Formula	Space group	Case	Functional	Remark	Result	experimental value
cubic BaPb3	Pm-3m, No. 221	-	WC	-	density of states N(E) averaged over approximately EF ± 0.4 eV 0.451 states/eV per atom	-
tetragonal CuMnSb	I-4m2, No. 119	under biaxial strain of +2% in the (100) plane, other dimensions fixed	DFT-PBE	doubtful: the average over energy may be far from the value at the Fermi level itself, and can even change the other way	density of states N(E) averaged over approximately EF ± 0.4 eV 0.360 states/eV per atom	-
trigonal rubidium hexafluorostannate	P-3m1, No. 164	constrained to the Rb2GeF6 lattice	SCAN	-	effective mass of electrons 0.70 m_e	-
rhombohedral Zn4SnSe5	R-3m, No. 166	-	DFT-PBEsol	-	volume per atom 20.2 Å^3/atom	-
Pb4ZnS4Se	Cm	-	DFT-PBEsol	-	density ρ 7.134 g/cc; mean nearest-neighbor separation 2.607 Å; a-axis length 14.31 Å; unit-cell edge length b 4.116 Å; length of lattice vector c 10.50 Å; cell angle beta (conventional cell) 124.0 degrees	-
monoclinic ordered Sc0.75In0.25N	C2/m, No. 12	-	DFT (LDA)	-	hole effective mass (harmonic mean over directions) 0.559 m_e	-
orthorhombic ordered Mg0.25Zn0.75O	Amm2, No. 38	ε_biax = -2.4% in the (010) plane	PBE+D3(BJ)	-	hole effective mass (harmonic mean over directions) 0.660 m_e; total energy per atom referenced to zero strain 9.257 meV per atom; mean in-plane stress σ∥ (positive = tensile) -5.046 GPa	-
cubic titanium dioxide	Fm-3m, No. 225	-	DFT-PBEsol	-	compression modulus 270 GPa	TiO2 (phase not stated): bulk modulus = 208 GPa
Cu2CdTiTe4	I-42m	-	PET-OMat-S (machine-learned potential)	-	compression modulus 47 GPa	-
hexagonal diplatinum silicide	P-62m, No. 189	ε_biax = -1.2% in the (0001) plane	MACE-MPA-0 (machine-learned potential)	-	total energy per atom referenced to zero strain 3.511 meV per atom; mean in-plane stress σ∥ (positive = tensile) -3.185 GPa	-
TiTaNbC3	P-3m1	P-3m1 order with 33% unlike pairs	optB88-vdW	-	heat of formation -0.84 eV per atom	-
cubic AlSbO3	Pm-3m, No. 221	-	DFT-PBE	-	compression modulus 190 GPa	-